formula; space group; functional; remark; result; experiment
B3O3N; No. 8; diffusion Monte Carlo on cohesion (with LDA's fixed nodes, against r²SCAN); -; DMC correction to the cohesive energy -0.02 eV atom⁻¹; -
CrVO4-type aluminium orthophosphate; -; DFT (r2SCAN); -; "density 3.49 g cm⁻³; signed distance to the hull of all other phases (positive above) 55 meV per atom; cohesive energy (E_coh) 5.86 eV atom⁻¹"; AlPO4 (trigonal, P3121): density 2.566 g/cm³ (293 K)
NiVF4; No. 113; r²SCAN+U; -; "density 4.36 g cm⁻³; signed distance to the hull of all other phases (positive above) 54 meV per atom"; -
SbAsS3; No. 14; DFT (r2SCAN); -; net magnetic moment μ 0.00 μB per atom; -
Ti3AuSb5; No. 123; r²SCAN+rVV10; -; "density 7.84 g cm⁻³; signed distance to the hull of all other phases (positive above) 292 meV per atom; cohesive energy (E_coh) 3.78 eV atom⁻¹; total density of states (TDOS) at EF 0.54 per eV per atom"; -
NiIn2GeO6; No. 1; r²SCAN+U; -; net magnetic moment μ 0.00 μB per atom; -
CePtAl; Imm2; DFT (r2SCAN); the magnetic order is undecided; net magnetic moment μ 0.28 μB per atom; -
LiSm2YTe5; C2/c; DFT (r2SCAN); -; E_f -1.63 eV atom⁻¹; -
NiMnO3; Pnna; a test of r²SCAN+U's magnetic order (no splitting calculated); not an altermagnet; average altermagnetic spin splitting (HSE06) 0.000 eV; -
BaCo2NbN3; P21/c; hybrid DFT (HSE06); -; net magnetic moment μ 0.00 μB per atom; -
Zr4PtSi4; No. 38; DFT (r2SCAN); -; "density 7.19 g cm⁻³; signed distance to the hull of all other phases (positive above) 10 meV per atom; cohesive energy (E_coh) 6.29 eV atom⁻¹; total density of states (TDOS) at EF 0.52 per eV per atom"; -
MgTaO3; R32; DFT (r2SCAN); -; E_f -2.85 eV atom⁻¹; -
CoPd2Cu; P-6m2; DFT (r2SCAN); -; "density 10.44 g cm⁻³; signed distance to the hull of all other phases (positive above) 101 meV per atom; cohesive energy (E_coh) 4.18 eV atom⁻¹; total density of states (TDOS) at EF 0.83 per eV per atom"; -
Mg2CrO4; No. 57; DFT (r2SCAN); -; "density 3.88 g cm⁻³; signed distance to the hull of all other phases (positive above) 244 meV per atom; cohesive energy (E_coh) 5.03 eV atom⁻¹"; -
Li3Fe2SbO6; Cm; r²SCAN+U; -; "density 4.91 g cm⁻³; signed distance to the hull of all other phases (positive above) 30 meV per atom"; -
Zn2InAlSeS4; No. 160; optB86b-vdW; -; atomic volume 21.1 A^3/atom; -